Simulation summary

Si in Fd-3m, Sb on Si's site at the perfect 60° dislocation, Burgers vector 1/2⟨110⟩, line along ⟨110⟩, glide plane (111), core structure: glide set, with a 5/7 ring and its core atoms paired along the line, one defect per 15.4 Å of line / r2SCAN (remark: this method missed its lab check) / defect–dislocation binding energy at EF = EV + 0.21 eV, positive for attraction 0.50 eV / defect–dislocation binding energy at EF = EV + 0.34 eV, positive for attraction 0.50 eV
cubic germanium (Ge) in Fd-3m, copper replacing germanium at the Shockley partial of 90° character, Burgers vector 1/6⟨112⟩, line along ⟨110⟩, glide plane (111), core structure: glide set, with the double-period reconstruction, one defect per 16.1 Å of line / r2SCAN (remark: this method missed its lab check in Si) / defect–dislocation binding energy at EF = EV + 0.02 eV, positive for attraction 1.00 eV / defect–dislocation binding energy at EF = EV + 0.24 eV, positive for attraction 1.04 eV
cubic molybdenum (Mo) in Im-3m, Al solute substituting for Mo at the edge dislocation with Burgers vector 1/2⟨111⟩, Burgers vector 1/2⟨111⟩, line along ⟨112⟩, glide plane (110), one defect per 7.7 Å of line / PBEsol (remark: the same calculation in r2SCAN missed its lab check in other metals) / dislocation binding energy Eb (Eb > 0 means attraction) 0.45 eV
cubic gallium(III) arsenide (GaAs) in F-43m, Cr_Ga substitutional defect at a 90° Shockley partial with As core, Burgers vector 1/6⟨112⟩, line along ⟨110⟩, glide plane (111), core structure: glide set, with the double-period reconstruction, one defect per 16.0 Å of line / r2SCAN (remark: this method missed its lab check in Si; includes the potential of a charged line, which depends on the cell) / segregation energy to the dislocation for charge state -1, sign chosen so that positive means attraction 1.25 eV
Co in P63/mmc, Cu on Co's site at the basal ⟨a⟩ edge dislocation, Burgers vector 1/3⟨11-20⟩, line along ⟨1-100⟩, glide plane (0001), one defect per 8.7 Å of line / RPBE (remark: the same calculation in r2SCAN missed its lab check in other metals) / dislocation binding energy Eb (Eb > 0 means attraction) 0.12 eV
SiC in P63mc, B on C's site at the Si core of the Frank partial of vacancy type, 4H polytype, Burgers vector 1/4[0001], line along ⟨11-20⟩, fault plane (0001), lowest core structure found, one defect per 12.3 Å of line / HSE06 on r2SCAN geometries (remark: the same calculation in r2SCAN missed its lab check in Si) / segregation energy to the dislocation for charge state -1, sign chosen so that positive means attraction 1.18 eV / segregation energy to the dislocation for charge state 0, sign chosen so that positive means attraction 1.53 eV
cubic iridium (Ir) in Fm-3m, Sc solute substituting for Ir at the edge dislocation with Burgers vector 1/2⟨110⟩, Burgers vector 1/2⟨110⟩, line along ⟨112⟩, glide plane (111), one defect per 9.4 Å of line / r2SCAN on PBEsol geometries (remark: this method missed its lab check in other metals) / dislocation binding energy Eb (Eb > 0 means attraction) 1.03 eV
cubic metallic rhodium (Rh) in Fm-3m, Cr_Rh at the 60° 1/2⟨110⟩ dislocation, Burgers vector 1/2⟨110⟩, line along ⟨110⟩, glide plane (111), one defect per 8.0 Å of line / r2SCAN on PBEsol geometries (remark: this method missed its lab check in other metals) / dislocation binding energy Eb (Eb > 0 means attraction) 0.11 eV
hexagonal ruthenium metal (Ru) in P6_3/mmc, Ge_Ru at a basal <a>-type edge dislocation, Burgers vector 1/3⟨11-20⟩, line along ⟨1-100⟩, glide plane (0001), one defect per 9.3 Å of line / r2SCAN on PBEsol geometries (remark: this method missed its lab check in other metals) / dislocation binding energy Eb (Eb > 0 means attraction) 1.47 eV
hexagonal gallium(III) nitride (GaN) in P6_3mc, substitutional Ti on the Ga site at a pure-screw threading dislocation (b = c), Burgers vector [0001], line along [0001], lowest core structure found, one defect per 10.4 Å of line / dielectric-dependent r2SCAN hybrid on r2SCAN geometries (remark: the same calculation in r2SCAN missed its lab check in Si) / segregation energy to the dislocation for charge state +1, sign chosen so that positive means attraction 1.00 eV
cubic wolfram (W) in Im-3m, H_i at the 71° mixed 1/2⟨111⟩ dislocation, Burgers vector 1/2⟨111⟩, line along ⟨111⟩, glide plane (110), one defect per 8.2 Å of line / PBEsol (remark: the same calculation in r2SCAN missed its lab check) / dislocation binding energy Eb (Eb > 0 means attraction) 0.90 eV
cubic aluminium (Al) in Fm-3m, P_Al at the 60° 1/2⟨110⟩ dislocation, Burgers vector 1/2⟨110⟩, line along ⟨110⟩, glide plane (111), one defect per 8.5 Å of line / PBEsol (remark: the same calculation in r2SCAN missed its lab check) / dislocation binding energy Eb (Eb > 0 means attraction) 0.27 eV
cubic copper (Cu) in Fm-3m, carbon interstitial at the 60-degree dislocation with a 1/2⟨110⟩ Burgers vector, Burgers vector 1/2⟨110⟩, line along ⟨110⟩, glide plane (111), one defect per 7.6 Å of line / PBEsol (remark: the same calculation in r2SCAN missed its lab check) / dislocation binding energy Eb (Eb > 0 means attraction) 0.43 eV
hexagonal aluminium nitride (AlN) in P6_3mc, indium on the aluminum sublattice at a threading mixed dislocation with b = 1/3⟨11-23⟩, Burgers vector 1/3⟨11-23⟩, line along [0001], glide plane (1-100), lowest core structure found, one defect per 10.0 Å of line / HSE06 on r2SCAN geometries (remark: the same calculation in r2SCAN missed its lab check in Si; may not be converged with the cell's size) / defect–dislocation binding energy at EF = EV + 1.35 eV, positive for attraction 1.47 eV / defect–dislocation binding energy at EF = EV + 4.15 eV, positive for attraction 2.59 eV
cubic carbon (C) in Fd-3m, vacant C site at the perfect dislocation with a 60° angle between line and Burgers vector, Burgers vector 1/2⟨110⟩, line along ⟨110⟩, glide plane (111), core structure: glide set, with a 5/7 ring and its core atoms paired along the line, one defect per 10.1 Å of line / r2SCAN (remark: this method missed its lab check in Si) / defect–dislocation binding energy at EF = EV + 0.06 eV, positive for attraction 4.35 eV / defect–dislocation binding energy at EF = EV + 3.38 eV, positive for attraction 3.61 eV
cubic indium(III) phosphide (InP) in F-43m, In substituting for P at the P-core 60° perfect dislocation, Burgers vector 1/2⟨110⟩, line along ⟨110⟩, glide plane (111), core structure: glide set, with a 5/7 ring and a single period, one defect per 16.7 Å of line / HSE06 on r2SCAN geometries (remark: the same calculation in r2SCAN missed its lab check in Si; includes the potential of a charged line, which depends on the cell) / binding energy of the defect to the dislocation, positive for attraction, Fermi level 63% of the way from VBM to CBM, charge state +2 at the core vs 0 in the bulk 2.94 eV / segregation energy to the dislocation for charge state +2, sign chosen so that positive means attraction 3.74 eV / segregation energy to the dislocation for charge state +1, sign chosen so that positive means attraction 2.95 eV